Simulation summary

| formula | space group | system | theory | result |
|---|---|---|---|---|
| monoclinic Y2RuO6 | #14 | (10-2) slab | r2SCAN | ionization energy 6.23 eV |
| trigonal La4Sb2I3 | #164 | - | r2SCAN+rVV10 | formation energy -1.54 eV/atom |
| cubic NiRhBe2 | #225 | - | r2SCAN | bulk modulus 213 GPa |
| triclinic Ca5Ge3O11 | #2 | (011) slab | r2SCAN | surface energy 0.85 J/m2 |
| orthorhombic MgZr2N3 | #71 | - | r2SCAN | least plasma energy over polarisations 4.22 eV; ratio of the second-greatest to the greatest of the three principal plasma energies 0.88; share of sunlight that a flat surface absorbs 49 %; transmittance of daylight through a film 10 nm thick 73 %; plasmonic quality −ε1/ε2 at 633 nm 0.00; reflectance at 633 nm 38 % |
| CuPt-ordered In0.5Ga0.5P | #160 | - | r2SCAN | lattice thermal conductivity along a at 300 K by the Boltzmann equation in r2SCAN 45.95 W/(m K); lattice thermal conductivity along b at 300 K by the Boltzmann equation in r2SCAN 45.95 W/(m K); lattice thermal conductivity along c at 300 K by the Boltzmann equation in r2SCAN 42.46 W/(m K); free path beyond which half of the heat is carried at 300 K by the Boltzmann equation in r2SCAN 333.8 nm; mean lattice thermal conductivity with one isotope of each element at 300 K by the Boltzmann equation in r2SCAN 45.98 W/(m K); share of the heat-carrying phonons' scattering that is by four-phonon collisions at 300 K by the Boltzmann equation in r2SCAN 20.0 % |
| hexagonal LiSrCd4 | #187 | - | r2SCAN | net magnetic moment 0.00 μB/atom |
| hcp Hf | #194 | (11-20) slab | r2SCAN | surface energy 1.99 J/m2 |